Relaxed structures from a DFT study of SiH4 adsorbed on Si-terminated tetragonal WSi2(112) precovered with 14.5 Si per nm²

They can include metastable forms and reference structures, such as a clean host or a free molecule. Learned potentials proposed many of the starting structures, and made any amorphous part.

A slab (H4Si79W24), relaxed in rev-vdW-DF2 with the first 48 atoms held:
107
Lattice="12.8777 0 0 -3.2607 9.6582 0 0 0 27.5" pbc="T T F"
Si 3.079 3.092 6
Si 9.518 3.092 6
Si -0.154 6.311 6
Si 6.285 6.311 6
Si 3.051 9.531 6
Si 9.49 9.531 6
Si 5.51 2.3 6.67
Si 11.949 2.3 6.67
Si 2.276 5.519 6.67
Si 8.715 5.519 6.67
Si -0.957 8.739 6.67
Si 5.482 8.739 6.67
W 1.479 1.485 7.322
W 7.918 1.485 7.322
W 4.685 4.705 7.322
W 11.124 4.705 7.322
W 1.451 7.924 7.322
W 7.89 7.924 7.322
Si 3.887 0.671 7.973
Si 10.326 0.671 7.973
Si 0.654 3.89 7.973
Si 7.093 3.89 7.973
Si 3.86 7.109 7.973
Si 10.299 7.109 7.973
Si 3.085 3.098 8.643
Si 9.524 3.098 8.643
Si -0.148 6.317 8.643
Si 6.29 6.317 8.643
Si 3.057 9.537 8.643
Si 9.496 9.537 8.643
W 5.493 2.283 9.294
W 11.932 2.283 9.294
W 2.26 5.503 9.294
W 8.699 5.503 9.294
W -0.973 8.722 9.294
W 5.465 8.722 9.294
Si 1.462 1.468 9.946
Si 7.901 1.468 9.946
Si 4.668 4.688 9.946
Si 11.107 4.688 9.946
Si 1.435 7.907 9.946
Si 7.874 7.907 9.946
Si 3.893 0.676 10.616
Si 10.332 0.676 10.616
Si 0.66 3.896 10.616
Si 7.099 3.896 10.616
Si 3.866 7.115 10.616
Si 10.304 7.115 10.616
W 3.084 3.093 11.333
W 9.518 3.091 11.271
W -0.171 6.319 11.287
W 6.291 6.316 11.326
W 3.049 9.517 11.284
W 9.492 9.533 11.256
Si 5.502 2.265 11.88
Si 11.919 2.291 11.907
Si 2.257 5.498 11.933
Si 8.709 5.513 11.898
Si -1.009 8.722 11.918
Si 5.471 8.717 11.907
Si 1.455 1.467 12.618
Si 4.665 4.692 12.646
Si 7.942 8.004 12.552
Si 7.93 1.46 12.66
Si 11.097 4.704 12.666
Si 1.421 7.936 12.671
W 3.905 0.692 13.229
W 10.352 0.695 13.246
W 0.637 3.92 13.233
W 7.119 3.865 13.174
W 3.843 7.127 13.271
W 10.288 7.123 13.329
Si -0.243 6.334 13.845
Si 9.536 3.12 13.859
Si 6.283 6.204 13.917
Si 3.03 9.54 13.884
Si 2.956 2.98 13.981
Si -0.49 1.845 14.401
Si 5.445 2.478 14.461
Si 8.652 5.475 14.491
Si 5.39 9.011 14.479
Si -1.231 9.081 14.512
Si 1.98 5.914 14.554
Si 8.612 8.626 14.867
Si -0.62 4.067 15.616
Si 4.677 6.095 15.678
Si 4.591 0.381 15.781
Si 9.559 1.469 15.794
Si 7.655 3.21 15.771
Si 10.727 5.989 15.808
Si 3.276 8.077 16.041
Si 3.865 3.865 16.057
Si 7.053 7.151 16.097
Si 0.132 0.535 16.283
Si 1.582 4.555 16.558
Si -0.672 7.574 16.801
Si 2.371 0.175 16.931
Si 5.559 2.344 16.918
Si 8.531 5.318 16.903
Si 5.43 8.946 16.876
Si 11.505 2.253 17.038
Si 1.529 6.814 17.079
H 8.86 8.405 18.374
H 10.463 6.939 19.469
Si 9.376 7.936 19.695
H -2.955 9.104 20.445
H 8.264 7.307 20.463

A slab (H4Si79W24), relaxed in rev-vdW-DF2 with the first 48 atoms held:
107
Lattice="12.8777 0 0 -3.2607 9.6582 0 0 0 27.5" pbc="T T F"
Si 3.079 3.092 6
Si 9.518 3.092 6
Si -0.154 6.311 6
Si 6.285 6.311 6
Si 3.051 9.531 6
Si 9.49 9.531 6
Si 5.51 2.3 6.67
Si 11.949 2.3 6.67
Si 2.276 5.519 6.67
Si 8.715 5.519 6.67
Si -0.957 8.739 6.67
Si 5.482 8.739 6.67
W 1.479 1.485 7.322
W 7.918 1.485 7.322
W 4.685 4.705 7.322
W 11.124 4.705 7.322
W 1.451 7.924 7.322
W 7.89 7.924 7.322
Si 3.887 0.671 7.973
Si 10.326 0.671 7.973
Si 0.654 3.89 7.973
Si 7.093 3.89 7.973
Si 3.86 7.109 7.973
Si 10.299 7.109 7.973
Si 3.085 3.098 8.643
Si 9.524 3.098 8.643
Si -0.148 6.317 8.643
Si 6.29 6.317 8.643
Si 3.057 9.537 8.643
Si 9.496 9.537 8.643
W 5.493 2.283 9.294
W 11.932 2.283 9.294
W 2.26 5.503 9.294
W 8.699 5.503 9.294
W -0.973 8.722 9.294
W 5.465 8.722 9.294
Si 1.462 1.468 9.946
Si 7.901 1.468 9.946
Si 4.668 4.688 9.946
Si 11.107 4.688 9.946
Si 1.435 7.907 9.946
Si 7.874 7.907 9.946
Si 3.893 0.676 10.616
Si 10.332 0.676 10.616
Si 0.66 3.896 10.616
Si 7.099 3.896 10.616
Si 3.866 7.115 10.616
Si 10.304 7.115 10.616
W 9.487 9.532 11.236
W 3.085 3.093 11.332
W 9.516 3.084 11.258
W -0.158 6.322 11.274
W 6.281 6.318 11.335
W 3.044 9.515 11.305
Si 5.512 2.258 11.897
Si 11.925 2.279 11.915
Si 2.258 5.501 11.918
Si 8.715 5.508 11.891
Si -1.03 8.748 11.934
Si 5.47 8.713 11.921
Si 1.438 1.462 12.597
Si 4.695 4.712 12.626
Si 11.102 4.68 12.647
Si 7.953 7.995 12.566
Si 7.927 1.46 12.684
Si 1.423 7.932 12.678
W 10.363 0.702 13.231
W 0.648 3.91 13.201
W 7.141 3.874 13.189
W 10.321 7.097 13.246
W 3.871 0.709 13.256
W 3.834 7.117 13.319
Si 9.564 3.118 13.85
Si -0.205 6.252 13.812
Si 6.339 6.227 13.945
Si 3.013 9.519 13.935
Si 2.972 3.073 13.976
Si -0.504 1.838 14.466
Si 5.436 2.579 14.485
Si 8.747 5.497 14.487
Si -0.825 8.56 14.532
Si 5.384 9.059 14.487
Si 2.064 5.712 14.582
Si 8.836 8.758 14.77
Si 2.675 1.245 15.595
Si -0.476 4.118 15.656
Si 4.78 6.013 15.712
Si 9.668 1.469 15.801
Si 7.776 3.296 15.791
Si -2.034 6.095 15.84
Si 4.925 0.45 15.978
Si 7.204 7.252 16.036
Si 3.435 7.934 16.062
Si 3.809 3.852 16.169
Si 0.468 0.53 16.306
Si 1.591 4.715 16.823
Si 1.323 7.007 16.75
Si 5.693 2.515 16.949
Si 8.651 5.399 16.909
Si -0.864 8.044 16.89
Si 5.533 8.957 16.884
Si 11.701 2.214 16.985
H 2.472 1.961 18.499
H 4.079 0.366 19.388
Si 2.942 1.266 19.735
H 1.82 0.471 20.308
H 3.397 2.29 20.72

A slab (H4Si79W24), relaxed in rev-vdW-DF2 with the first 48 atoms held:
107
Lattice="12.8777 0 0 -3.2607 9.6582 0 0 0 27.5" pbc="T T F"
Si 3.079 3.092 6
Si 9.518 3.092 6
Si -0.154 6.311 6
Si 6.285 6.311 6
Si 3.051 9.531 6
Si 9.49 9.531 6
Si 5.51 2.3 6.67
Si 11.949 2.3 6.67
Si 2.276 5.519 6.67
Si 8.715 5.519 6.67
Si -0.957 8.739 6.67
Si 5.482 8.739 6.67
W 1.479 1.485 7.322
W 7.918 1.485 7.322
W 4.685 4.705 7.322
W 11.124 4.705 7.322
W 1.451 7.924 7.322
W 7.89 7.924 7.322
Si 3.887 0.671 7.973
Si 10.326 0.671 7.973
Si 0.654 3.89 7.973
Si 7.093 3.89 7.973
Si 3.86 7.109 7.973
Si 10.299 7.109 7.973
Si 3.085 3.098 8.643
Si 9.524 3.098 8.643
Si -0.148 6.317 8.643
Si 6.29 6.317 8.643
Si 3.057 9.537 8.643
Si 9.496 9.537 8.643
W 5.493 2.283 9.294
W 11.932 2.283 9.294
W 2.26 5.503 9.294
W 8.699 5.503 9.294
W -0.973 8.722 9.294
W 5.465 8.722 9.294
Si 1.462 1.468 9.946
Si 7.901 1.468 9.946
Si 4.668 4.688 9.946
Si 11.107 4.688 9.946
Si 1.435 7.907 9.946
Si 7.874 7.907 9.946
Si 3.893 0.676 10.616
Si 10.332 0.676 10.616
Si 0.66 3.896 10.616
Si 7.099 3.896 10.616
Si 3.866 7.115 10.616
Si 10.304 7.115 10.616
W 9.487 9.532 11.236
W 3.085 3.093 11.332
W 9.516 3.084 11.258
W -0.158 6.322 11.274
W 6.281 6.318 11.335
W 3.044 9.515 11.305
Si 5.512 2.258 11.897
Si 11.926 2.279 11.915
Si 2.258 5.501 11.918
Si 8.715 5.509 11.891
Si -1.03 8.748 11.934
Si 5.47 8.713 11.921
Si 1.438 1.462 12.596
Si 4.695 4.712 12.626
Si 11.102 4.68 12.647
Si 7.953 7.995 12.566
Si 7.927 1.461 12.684
Si 1.423 7.932 12.678
W 10.363 0.702 13.231
W 0.648 3.91 13.202
W 7.142 3.874 13.188
W 10.321 7.097 13.246
W 3.871 0.709 13.255
W 3.834 7.117 13.319
Si 9.564 3.118 13.85
Si -0.205 6.251 13.812
Si 6.339 6.227 13.946
Si 3.014 9.519 13.934
Si 2.972 3.073 13.977
Si -0.504 1.838 14.467
Si 5.436 2.581 14.485
Si 8.747 5.497 14.487
Si -0.825 8.56 14.531
Si 5.384 9.059 14.487
Si 2.064 5.713 14.582
Si 8.837 8.757 14.77
Si 2.677 1.243 15.596
Si -0.475 4.118 15.656
Si 4.78 6.014 15.712
Si 9.668 1.469 15.801
Si 7.776 3.296 15.791
Si -2.034 6.094 15.84
Si 4.928 0.452 15.978
Si 7.204 7.252 16.036
Si 3.434 7.934 16.062
Si 3.81 3.853 16.168
Si 0.469 0.53 16.306
Si 1.592 4.713 16.823
Si 1.323 7.006 16.75
Si 5.694 2.517 16.949
Si 8.651 5.399 16.908
Si -0.863 8.043 16.889
Si 5.533 8.958 16.884
Si 11.702 2.214 16.986
H 2.479 1.957 18.508
H 4.094 0.359 19.379
Si 2.955 1.252 19.737
H 1.837 0.449 20.307
H 3.41 2.269 20.729

A slab (H4Si79W24), relaxed in rev-vdW-DF2 with the first 48 atoms held:
107
Lattice="12.8777 0 0 -3.2607 9.6582 0 0 0 27.5" pbc="T T F"
Si 3.079 3.092 6
Si 9.518 3.092 6
Si -0.154 6.311 6
Si 6.285 6.311 6
Si 3.051 9.531 6
Si 9.49 9.531 6
Si 5.51 2.3 6.67
Si 11.949 2.3 6.67
Si 2.276 5.519 6.67
Si 8.715 5.519 6.67
Si -0.957 8.739 6.67
Si 5.482 8.739 6.67
W 1.479 1.485 7.322
W 7.918 1.485 7.322
W 4.685 4.705 7.322
W 11.124 4.705 7.322
W 1.451 7.924 7.322
W 7.89 7.924 7.322
Si 3.887 0.671 7.973
Si 10.326 0.671 7.973
Si 0.654 3.89 7.973
Si 7.093 3.89 7.973
Si 3.86 7.109 7.973
Si 10.299 7.109 7.973
Si 3.085 3.098 8.643
Si 9.524 3.098 8.643
Si -0.148 6.317 8.643
Si 6.29 6.317 8.643
Si 3.057 9.537 8.643
Si 9.496 9.537 8.643
W 5.493 2.283 9.294
W 11.932 2.283 9.294
W 2.26 5.503 9.294
W 8.699 5.503 9.294
W -0.973 8.722 9.294
W 5.465 8.722 9.294
Si 1.462 1.468 9.946
Si 7.901 1.468 9.946
Si 4.668 4.688 9.946
Si 11.107 4.688 9.946
Si 1.435 7.907 9.946
Si 7.874 7.907 9.946
Si 3.893 0.676 10.616
Si 10.332 0.676 10.616
Si 0.66 3.896 10.616
Si 7.099 3.896 10.616
Si 3.866 7.115 10.616
Si 10.304 7.115 10.616
W 9.487 9.531 11.236
W 3.085 3.093 11.331
W 9.516 3.084 11.258
W -0.157 6.323 11.275
W 6.28 6.318 11.335
W 3.044 9.515 11.306
Si 5.512 2.258 11.897
Si 11.926 2.279 11.915
Si 2.257 5.501 11.918
Si 8.716 5.508 11.89
Si -1.03 8.748 11.934
Si 5.47 8.713 11.921
Si 1.438 1.462 12.597
Si 4.695 4.712 12.626
Si 11.102 4.679 12.646
Si 7.953 7.994 12.566
Si 7.928 1.461 12.685
Si 1.422 7.932 12.678
W 10.365 0.701 13.232
W 0.649 3.91 13.2
W 7.142 3.875 13.187
W 10.32 7.097 13.245
W 3.87 0.709 13.258
W 3.834 7.117 13.322
Si 9.566 3.119 13.85
Si -0.206 6.251 13.814
Si 6.336 6.227 13.946
Si 3.018 9.52 13.929
Si 2.971 3.073 13.978
Si -0.498 1.836 14.468
Si 5.433 2.59 14.483
Si 8.743 5.501 14.486
Si -0.832 8.564 14.534
Si 5.387 9.057 14.489
Si 2.067 5.701 14.581
Si 8.84 8.758 14.77
Si 2.686 1.246 15.606
Si -0.474 4.119 15.653
Si 4.782 6.013 15.719
Si 9.668 1.469 15.8
Si 7.779 3.299 15.787
Si -2.035 6.09 15.836
Si 4.941 0.458 15.966
Si 7.204 7.25 16.037
Si 3.432 7.934 16.055
Si 3.806 3.85 16.176
Si 0.475 0.528 16.314
Si 1.312 7.013 16.737
Si 1.587 4.722 16.829
Si 5.701 2.521 16.945
Si 8.652 5.397 16.908
Si -0.883 8.039 16.891
Si 5.53 8.958 16.886
Si 11.704 2.215 16.982
H 2.064 9.019 18.796
H 3.507 0.959 19.058
Si 4.466 0.081 19.789
H 0.461 8.735 20.6
H 5.341 0.906 20.671

A slab (H4Si79W24), relaxed in rev-vdW-DF2 with the first 48 atoms held:
107
Lattice="12.8777 0 0 -3.2607 9.6582 0 0 0 27.5" pbc="T T F"
Si 3.079 3.092 6
Si 9.518 3.092 6
Si -0.154 6.311 6
Si 6.285 6.311 6
Si 3.051 9.531 6
Si 9.49 9.531 6
Si 5.51 2.3 6.67
Si 11.949 2.3 6.67
Si 2.276 5.519 6.67
Si 8.715 5.519 6.67
Si -0.957 8.739 6.67
Si 5.482 8.739 6.67
W 1.479 1.485 7.322
W 7.918 1.485 7.322
W 4.685 4.705 7.322
W 11.124 4.705 7.322
W 1.451 7.924 7.322
W 7.89 7.924 7.322
Si 3.887 0.671 7.973
Si 10.326 0.671 7.973
Si 0.654 3.89 7.973
Si 7.093 3.89 7.973
Si 3.86 7.109 7.973
Si 10.299 7.109 7.973
Si 3.085 3.098 8.643
Si 9.524 3.098 8.643
Si -0.148 6.317 8.643
Si 6.29 6.317 8.643
Si 3.057 9.537 8.643
Si 9.496 9.537 8.643
W 5.493 2.283 9.294
W 11.932 2.283 9.294
W 2.26 5.503 9.294
W 8.699 5.503 9.294
W -0.973 8.722 9.294
W 5.465 8.722 9.294
Si 1.462 1.468 9.946
Si 7.901 1.468 9.946
Si 4.668 4.688 9.946
Si 11.107 4.688 9.946
Si 1.435 7.907 9.946
Si 7.874 7.907 9.946
Si 3.893 0.676 10.616
Si 10.332 0.676 10.616
Si 0.66 3.896 10.616
Si 7.099 3.896 10.616
Si 3.866 7.115 10.616
Si 10.304 7.115 10.616
W 9.487 9.532 11.236
W 3.085 3.093 11.332
W 9.516 3.084 11.259
W -0.158 6.322 11.274
W 6.281 6.318 11.335
W 3.044 9.515 11.305
Si 5.512 2.258 11.897
Si 11.926 2.279 11.915
Si 2.258 5.501 11.918
Si 8.715 5.509 11.891
Si -1.03 8.748 11.934
Si 5.47 8.713 11.921
Si 1.438 1.462 12.597
Si 4.695 4.712 12.626
Si 11.102 4.68 12.647
Si 7.954 7.995 12.566
Si 7.927 1.46 12.684
Si 1.423 7.932 12.678
W 10.363 0.702 13.231
W 0.648 3.91 13.201
W 7.142 3.874 13.189
W 10.321 7.097 13.246
W 3.871 0.709 13.255
W 3.835 7.117 13.319
Si 9.564 3.118 13.85
Si -0.205 6.251 13.812
Si 6.339 6.227 13.946
Si 3.013 9.519 13.935
Si 2.972 3.073 13.976
Si -0.503 1.838 14.466
Si 5.437 2.579 14.485
Si 8.748 5.497 14.487
Si -0.824 8.559 14.531
Si 5.384 9.058 14.487
Si 2.065 5.711 14.582
Si 8.837 8.757 14.769
Si 2.675 1.244 15.595
Si -0.475 4.118 15.656
Si 4.78 6.012 15.711
Si 9.668 1.468 15.801
Si 7.776 3.296 15.791
Si -2.032 6.095 15.84
Si 4.925 0.45 15.978
Si 7.206 7.252 16.036
Si 3.437 7.933 16.062
Si 3.809 3.851 16.169
Si 0.467 0.531 16.306
Si 1.325 7.006 16.75
Si 1.592 4.714 16.824
Si 5.693 2.515 16.948
Si 8.652 5.399 16.909
Si -0.861 8.044 16.89
Si 5.535 8.956 16.884
Si 11.701 2.215 16.986
H 2.482 1.939 18.516
H 4.109 0.357 19.392
Si 2.962 1.24 19.747
H 1.852 0.427 20.315
H 3.406 2.262 20.738

A slab (H4Si79W24), relaxed in rev-vdW-DF2 with the first 48 atoms held:
107
Lattice="12.8777 0 0 -3.2607 9.6582 0 0 0 27.5" pbc="T T F"
Si 3.079 3.092 6
Si 9.518 3.092 6
Si -0.154 6.311 6
Si 6.285 6.311 6
Si 3.051 9.531 6
Si 9.49 9.531 6
Si 5.51 2.3 6.67
Si 11.949 2.3 6.67
Si 2.276 5.519 6.67
Si 8.715 5.519 6.67
Si -0.957 8.739 6.67
Si 5.482 8.739 6.67
W 1.479 1.485 7.322
W 7.918 1.485 7.322
W 4.685 4.705 7.322
W 11.124 4.705 7.322
W 1.451 7.924 7.322
W 7.89 7.924 7.322
Si 3.887 0.671 7.973
Si 10.326 0.671 7.973
Si 0.654 3.89 7.973
Si 7.093 3.89 7.973
Si 3.86 7.109 7.973
Si 10.299 7.109 7.973
Si 3.085 3.098 8.643
Si 9.524 3.098 8.643
Si -0.148 6.317 8.643
Si 6.29 6.317 8.643
Si 3.057 9.537 8.643
Si 9.496 9.537 8.643
W 5.493 2.283 9.294
W 11.932 2.283 9.294
W 2.26 5.503 9.294
W 8.699 5.503 9.294
W -0.973 8.722 9.294
W 5.465 8.722 9.294
Si 1.462 1.468 9.946
Si 7.901 1.468 9.946
Si 4.668 4.688 9.946
Si 11.107 4.688 9.946
Si 1.435 7.907 9.946
Si 7.874 7.907 9.946
Si 3.893 0.676 10.616
Si 10.332 0.676 10.616
Si 0.66 3.896 10.616
Si 7.099 3.896 10.616
Si 3.866 7.115 10.616
Si 10.304 7.115 10.616
W 9.49 9.535 11.229
W 3.085 3.095 11.3
W 9.512 3.076 11.256
W -0.151 6.332 11.318
W 6.285 6.315 11.322
W 3.041 9.514 11.321
Si 5.5 2.255 11.9
Si 11.919 2.276 11.905
Si 2.265 5.506 11.916
Si 8.717 5.495 11.885
Si -1.016 8.739 11.945
Si 5.467 8.712 11.919
Si 7.952 7.998 12.548
Si 1.448 1.493 12.572
Si 4.69 4.695 12.632
Si 7.913 1.453 12.699
Si 11.1 4.668 12.651
Si 1.437 7.951 12.695
W 10.361 0.694 13.23
W 0.659 3.92 13.18
W 7.134 3.872 13.195
W 10.298 7.087 13.229
W 3.857 0.726 13.274
W 3.863 7.102 13.323
Si 9.564 3.111 13.844
Si -0.196 6.257 13.88
Si 6.34 6.251 13.914
Si 2.973 3.103 13.976
Si 2.959 9.503 14.014
Si -0.516 1.912 14.436
Si 5.415 2.578 14.498
Si 2.24 5.535 14.534
Si 8.69 5.523 14.468
Si -1.198 8.873 14.481
Si 5.36 9.069 14.483
Si 8.796 8.714 14.766
Si 2.732 1.377 15.698
Si -0.352 4.144 15.68
Si 10.849 5.921 15.741
Si 4.883 5.953 15.739
Si 9.715 1.458 15.794
Si 7.79 3.274 15.794
Si 7.232 7.236 16.043
Si -0.193 7.451 16.04
Si 0.482 0.594 16.147
Si 3.582 7.849 16.064
Si 4.835 0.349 16.2
Si 3.763 3.888 16.312
Si 1.693 5.157 16.822
Si 5.673 2.495 16.927
Si 8.675 5.39 16.893
Si 5.606 8.942 16.88
Si 11.755 2.241 16.984
Si 1.681 7.624 17.479
H -1.874 8.018 18.494
H 8.635 8.537 18.717
Si 9.944 8.499 19.433
H 0.677 0.209 19.909
H 9.854 7.564 20.591
